Calculated properties

When SbRh3 [Pm-3m] (-2.4% biaxial strain in the (001) plane) is calculated with DFT-LDA, the density of states within about 0.2 eV of the Fermi level is 0.570 states/eV per atom, the mean Fermi velocity is 3.513 10⁵ m/s, the energy relative to the unstrained cell is 19.51 meV/atom and the mean in-plane stress, positive in tension is -9.274 GPa.
We ran vdW-DF2 on Ti4SiO [P2/m] and found that its density of states within about 0.2 eV of the Fermi level is 0.991 states/eV per atom.
When L12 Co3Pt is calculated with HSE06 hybrid DFT, the density of states within about 0.2 eV of the Fermi level is 0.332 states/eV per atom, the spin polarisation near the Fermi level is -61.04 %, the shear modulus (Hill average) is 84.21 GPa, the Young's modulus (Hill average) is 200.2 GPa, the elastic constant C11 is 167.4 GPa and the elastic constant C12 is 77.03 GPa.
When SbSeO [I4/mmm, No. 139] (in the unit cell of SbSO) is calculated with r2SCAN+D3(BJ)-ATM, the density of states within about 0.2 eV of the Fermi level is 0.100 states/eV per atom.
We ran rev-vdW-DF2 on aluminium [Cmcm, No. 63] and found that its density of states within about 0.2 eV of the Fermi level is 0.384 states/eV per atom and its mean Fermi velocity is 12.87 10⁵ m/s.
When Hg3SnSeTe3 [P4/mmm, No. 123] (in the unit cell of Pb3SnSeTe3) is calculated with GGA-PBEsol, the density of states within about 0.2 eV of the Fermi level is 0.560 states/eV per atom.
When Cd6Si2N [Fm-3m, No. 225] is calculated with r2SCAN-L, the density of states within about 0.2 eV of the Fermi level is 0.370 states/eV per atom.
When YRhPtAu [Pmmm, No. 47] is calculated with HSE06 hybrid DFT, the density of states within about 0.2 eV of the Fermi level is 0.419 states/eV per atom, the mean Fermi velocity is 5.673 10⁵ m/s, the shear modulus (Hill average) is 70.77 GPa, the Young's modulus (Hill average) is 185.0 GPa, the Poisson's ratio (Hill average) is 0.307 and the longitudinal speed of sound in a polycrystal is 4.263 km/s.